Calculated properties

At the r2SCAN with spin–orbit coupling level, LaPtGe (I41md) (r2SCAN structure) shows a vF (Fermi-surface average) of 4.05 ×10⁵ m/s. At the r2SCAN with semicore states level, an O atom (bonded to 4 In at 2.14 to 2.47 Å) in amorphous multicomponent oxide with In, Ga and Zn cations in a mole ratio of 5:1:3 (non-defective cell, melt-quench realization 4) (remark: such values missed their lab check; a learned potential made the glass) shows an oxygen-17 quadrupolar coupling C_Q of -3.47 MHz. At the LAK on r2SCAN geometries level, a Ga atom (neighbours O at 1.83, 1.84 and 1.88 Å; nearest metal Ga at 3.16 Å; 1.89 Å from the defect) with the most spin in its sphere at an O vacancy (charge +1; the missing O was bonded to 2 In, 1 Ga and 1 Zn; nearest metals Ga at 1.9 Å, In at 2.4 Å, In at 2.5 Å, Zn at 2.5 Å and In at 3.6 Å) in amorphous In-Ga-Zn oxide (In:Ga:Zn = 3:1:1) (remark: a learned potential made the glass; it may ionize in a larger cell; this form is never the stable one in HSE06) shows a s-orbital spin population in the atom's PAW sphere of 0.082 electrons, a p-projected spin density integrated over the atomic PAW sphere of 0.075 electrons and a local d spin magnetization in the PAW sphere of 0.007 electrons. According to transition-state theory on rev-vdW-DF2//r2SCAN+rVV10, the reaction MoO2Br2 → MoO2Br* + Br* on clean TiN(100) surface (in-plane cell area 1.16 nm², pressure of the gas 10 Pa) (remark: this method missed its lab check on sticking probabilities; the product can fall back, so it assumes a further step that takes 1 s) has a base-10 logarithm of the per-site net rate in s⁻¹ at 150 °C, assuming no competing reactions of -6.1, a base-10 logarithm of the per-site net rate in s⁻¹ at 250 °C, assuming no competing reactions of -4.9, a base-10 logarithm of the per-site net rate in s⁻¹ at 350 °C, assuming no competing reactions of -4.0 and a base-10 logarithm of the per-site net rate in s⁻¹ at 450 °C, assuming no competing reactions of -3.4. According to HISS + transition-state theory with a kT/h prefactor, a Si dangling bond back-bonded to three C atoms near the interface of SiO2 on the polar faces of 4H-SiC (model 3) (0.6 Å into the 4H-SiC from interface 1, the Si face, (0001), of 4H-SiC against SiO2, total charge 0, reaction: Si• + H2 → Si-H + H) (remark: one path at one site in one model; the released atom ends up bonded, not free; the reactants have a lower arrangement; the same calculation in HSE06 missed its lab check) has a base-10 logarithm of the zero-point-corrected forward rate in s⁻¹ at 125 °C of 6.5 and a base-10 logarithm of the zero-point-corrected forward rate in s⁻¹ at 400 °C of 9.4. At the optB88-vdW on rev-vdW-DF2 geometries level, an ordered monolayer of the aminosilane C22H49NSi (O-H* + R-SiMe2(NMe2) → O-SiMe2R* + HNMe2, R = octadecyl) on 4H-SiC(0001), with one OH on each top Si atom (3.05 molecules per nm², 1 per cell) (remark: this kind of calculation missed its lab check; on the hexagonally stacked one of this polytype's two terraces; such changes were mostly too negative) shows a coating-induced vacuum level shift without band bending of -0.44 eV. According to DD-r2SCAN + one-dimensional multiphonon theory with HSE06 coupling, a phosphorus dopant on an aluminum site in α-aluminum oxide (R-3c) (μ_tot(q = -2) = 0 μB, μ_tot(q = -3) = 1 μB) (remark: a lower electronic state was found; one charge is never the lowest (negative U); the carrier changes its orbital on the way; from an extrapolated curve; such values missed their lab check badly, and real capture can be far faster) has a σn (direct multiphonon, 300 K, q = -2) of 8.1e-20 cm². At the RPBE level, a single Au self-adatom on Au(111) under 1.5% biaxial tension (remark: not checked against measurements) shows a lowest hopping diffusion barrier of 0.132 eV. According to HSE06 on r2SCAN geometries, a Ga atom (bonded to 3 O and 1 H; to 4 O without the defect; 1.75 Å from the defect) at an O vacancy holding one H (charge +1; as H on metal; the missing O was bonded to 2 Ga and 1 Zn; nearest metals Ga at 1.7 Å, Ga at 1.9 Å, Zn at 2.3 Å, Ga at 3.6 Å and In at 3.8 Å) in amorphous InGaZnO4 of low density (4.75 g/cm³) (remark: such values missed their lab check; a learned potential made the glass) has a ⁷¹Ga quadrupole coupling C_Q (eQV_zz/h) of 27.4 MHz. According to CCSD(T)//PBE0-D3(BJ), the gas-phase reaction AsH2(NHtBu) → AsH + tBuNH2 (remark: not checked against measurements) has a 298 K reaction enthalpy of 115.6 kJ/mol. At the r2SCAN+rVV10 level, SiMe3(OMe) adsorbed on bare CoSi2(111), ending in a Si-Co-Si trilayer (coverage 0.91 per nm², intact) (remark: not checked against measurements) shows an adsorption energy, defined as E(adsorbate/surface) − E(surface) − E(free adsorbate) of -0.73 eV. According to HSE06 on r2SCAN geometries, an In atom (neighbours O at 2.17, 2.17, 2.21, 2.21, 2.32 and 2.33 Å; H at 2.30 Å; nearest metal Zn at 3.21 Å; 2.3 Å from the defect) at interstitial H (charge 0; as H on metal; nearest metals Zn at 1.7 Å, In at 2.3 Å, Zn at 2.4 Å, Zn at 2.6 Å and In at 3.2 Å) in In-Zn-O in the amorphous phase (In:Zn at. ratio 2:1) (remark: a learned potential made the glass; the structure isn't a minimum in HSE06; this method's Ga and In couplings were 30 to 70% too small in two measured radicals; the isotropic part lacks core polarization; this form is never the stable one in HSE06) has a ¹¹⁵In Fermi contact hyperfine coupling of -126 MHz, a smallest-magnitude principal value of the ¹¹⁵In hyperfine tensor of -116 MHz, an intermediate-magnitude principal value of the ¹¹⁵In hyperfine tensor of -130 MHz and an A_max(¹¹⁵In) (hyperfine principal value of largest magnitude) of -131 MHz. At the r²SCAN level, Cl on O's site in a stack of amorphous SiO2 between Mo(110) electrodes with 1.8 more O per nm² (8.7 Å from the electrode's outer plane at interface 1, in the amorphous SiO2, at a site bonded to 2 Si, 8.9×10¹³ per cm²) (remark: one site in one model; the defect moves or rebonds away from this site; includes a wider rearrangement of the stack; a lone defect's would differ; not checked against measurements) shows a defect formation energy at the electrode Fermi level, referenced to Cl2 and O2 molecules of 5.05 eV. At the r²SCAN level, InGaZnO4 in the R3m structure with 11.1% Hf occupancy of the Zn positions (dopant density 1.4×10²¹ cm⁻³) (crystalline, Ga and Zn in distinct layers, ordered neutral dopants, lattice constants fixed at pristine r2SCAN values, SOC neglected) (remark: not checked against measurements) shows a Fermi level position above the CBM (pristine host, same electron density, compensating jellium) of 1.888 eV. According to r²SCAN, Pt substituting for Al at the (110) antiphase boundary in RhAl (rhodium aluminide) (Pm-3m) (fault vector 1/2[1-11], slid laterally off the ideal configuration) (remark: not checked against measurements; the reference site may not be converged) has a segregation energy at the site closest to the fault plane (negative = bound) of -0.256 eV. At the rev-vdW-DF2 level, the elementary step Mo(NH2)* → Mo(NH)* + H* on β-Mo2N(001) (Mo/N termination) (remark: this method missed its lab check) shows an Ea from the adsorbed reactant of 1.25 eV. At the PBEsol level, the coincidence interface of C54 TiSi2(001) with Ti-terminated TiN(111) (matched at 7:19 surface cells, rotated by 4.2°, TiN strained by -3.1% and -3.6%, with a the shortest axis and c the longest) (remark: the same calculation in r2SCAN missed its lab check; an idealized interface; the partner is strained, as a thick film wouldn't be; the interface was relaxed in a higher electronic state; its electronic or magnetic state is unsure) shows a thermodynamic work of adhesion of 4.16 J m⁻². According to scalar-relativistic MP2, an isolated neutral Rb–Hg atom pair (lowest state found, impact parameter b = 0, vs. Ecm) (remark: not checked against measurements) has a minimum approach distance at an energy of 1000 eV of 0.719 Å and a minimum approach distance at an energy of 3000 eV of 0.523 Å. According to optB88-vdW//r2SCAN+rVV10, the reaction O-H* + HfI4 → O-HfI3* + HI on SiOCH model surface of methylated a-SiO2 (2.8 Si-CH3/nm², 1.4 OH/nm²) (surface cell area 1.45 nm²) (remark: r2SCAN+rVV10 missed its lab check on barriers; one patch of a glass that a learned potential made; the slab may have a lower form) has an Ea from the adsorbed state of 0.47 eV and an ETS − E(separated reactants) of -0.54 eV. According to ωB97M-V//ωB97X-D3(BJ), the fragmentation [OsS]⁺ → [Os]⁺ + S (gas phase) (remark: not checked against measurements; includes a large, rough spin-orbit shift; a ground state's spin is unsure) has a dissociation energy D_0 of 3.91 eV. According to r2SCAN+rVV10, a free-standing (001) film of 5 cation layers cut from β (C2/m) Ga2O3 (indexed on a 12.2 × 3.0 × 5.8 Å cell, bare) (remark: not checked against measurements; the k-mesh can miss a band edge) has a χ (from bulk CBM, face with higher E_vac) of 5.65 eV and a depth of the bulk conduction band minimum below vacuum on the lower-vacuum-level side of 5.50 eV. At the PBEsol level, a 5-atom iridium nucleus on the surface of monolayer MoTe2 (most stable cluster geometry obtained, surface reaction not included) (remark: the same calculation in r2SCAN+rVV10 missed its lab check; rests on an intact structure that is metastable against reacting with the surface) shows a binding energy of one atom to the rest of the adsorbed cluster, relative to an isolated adatom (positive if bound) of 1.81 eV and a splitting energy into 3-atom + 2-atom adsorbed clusters of 3.61 eV. According to harmonic transition-state theory on rev-vdW-DF2, the reaction CH2C* → CH2* + C* on Ni/Si-terminated NiSi(010) (axes b < a < c) (remark: this method missed its lab check on barriers) has a log10 kf(200 °C) in s⁻¹ of -6.0, a log10 kf(300 °C) in s⁻¹ of -2.6, a log10 kf(400 °C) in s⁻¹ of -0.3 and a log10 kb (s⁻¹ per site, unit coverages) at 300 °C of -0.6. According to ωB97M-V//ωB97X-D3(BJ), the gas-phase dissociative ionization e⁻ + Ru(chd)(CO)3 → Ru(CO)3⁺ + chd + 2 e⁻ (chd: 1,3-cyclohexadiene) (remark: not checked against measurements) has a thermodynamic energy threshold E_thr at 0 K of 9.94 eV. At the scalar-relativistic r2SCAN level, an isolated neutral Ru–Cd atom pair (lowest state found, E_int/Vnn, with Vnn the nuclear repulsion energy) (remark: not checked against measurements) shows a screening function of the repulsive pair potential at 1.4 Å of 0.00191, a screening function of the repulsive pair potential at 1.5 Å of 0.00136, a screening function of the repulsive pair potential at 1.6 Å of 0.000961, a screening function of the repulsive pair potential at 1.8 Å of 0.000431, a screening function of the repulsive pair potential at 2 Å of 0.000165 and a screening function of the repulsive pair potential at 2.2 Å of 4.18e-05. According to optB88-vdW//r2SCAN+rVV10, the reaction O-H* + Hf(NMe2)4 → O-Hf(NMe2)3* + HNMe2 (Hf(NMe2)4 = tetrakis(dimethylamido)hafnium) at a full inhibitor layer of butylphosphonic acid (bound by BuPO3H2 + OH* → PC4H10O3* + H2O; 4.5 per nm²) on hydroxylated monoclinic ZrO2(-111), with 4.5 bridging OH per nm² (1.33 nm² cell) (remark: not checked against measurements; from a constrained structure, not a true saddle; the reference layer relaxed to a lower form) has an ETS − E(separated reactants) of 10.40 eV, an Ea from the adsorbed state of 11.40 eV and an inhibitor-induced shift in transition-state energy (inhibited minus uninhibited surface, each at its best site) of 12.62 eV. According to r2SCAN+rVV10, MoO2Br2 adsorbed on amorphous TiO2 with 4.1 OH per nm² (1.46 nm² cell) (remark: not checked against measurements; one patch of a glass that a learned potential made) has a molecular adsorption energy, E(surface + molecule) − E(surface) − E(molecule) of -1.40 eV. At the ωB97M-V//PBE0-D3(BJ) level, the gas-phase reaction TaEt → Ta + Et (remark: spin-orbit coupling is treated only roughly) shows a bond dissociation enthalpy at 298 K of 185.3 kJ/mol, a reaction Gibbs energy, ΔrG, at T = 298 K and p = 1 bar of 152 kJ/mol, a reaction Gibbs energy, ΔrG, at T = 500 K and p = 1 bar of 129 kJ/mol and a reaction Gibbs energy, ΔrG, at T = 700 K and p = 1 bar of 106 kJ/mol. At the PBEsol level, wz-AlN with a cation-site Gd concentration of 16.7% (film orientation (0001), -1% biaxial strain, Al40Gd8N48 simulation cell, one quasi-random structure) (remark: the same calculation in r2SCAN+rVV10 missed its lab check) shows an electromechanical coupling coefficient k_t² of 6.7 %. According to PBEsol, D022 Al3Hf (cell and coordinates from the r²SCAN meta-GGA) has a ballistic-limit conductance per cross-sectional area, current crossing the (001) plane of 0.471 ×10¹⁵ S/m², a ballistic-limit conductance per cross-sectional area, current crossing the (100) plane of 0.520 ×10¹⁵ S/m², a ballistic-limit conductance per cross-sectional area, current crossing the (110) plane of 0.462 ×10¹⁵ S/m², a ballistic-limit conductance per cross-sectional area, current crossing the (101) plane of 0.515 ×10¹⁵ S/m² and a ballistic-limit conductance per cross-sectional area, current crossing the (111) plane of 0.471 ×10¹⁵ S/m². According to r²SCAN, the H interstitial at the (11-20) prismatic stacking fault in ZnO (zinc(II) oxide) (P63mc) (displacement vector 1/2[1-101], charge state +1) has a Bader charge of H at the lowest-energy site in the fault of 0.56 e, a shortest interatomic distance from H at its lowest-energy position in the fault of 0.973 Å, a net atomic charge of H from Bader analysis, far from the fault of 0.53 e and a shortest interatomic distance to H at a site far from the fault of 0.965 Å. At the r2SCAN on r2SCAN+rVV10 geometries level, one HF molecule in silicon (amorphous, hydrogenated, 10 at.% H, cell formula H12Si108) (min.-energy site, 1 cell, d(center–nearest atom) = 2.89 Å in pristine glass, min. contact d(H···Si) = 2.28 Å) (remark: not checked against measurements; a learned potential made the glass; for the intact gas, which may also react with the glass) shows a gas insertion energy E_ins (w.r.t. the free gas, negative for binding) of -0.08 eV.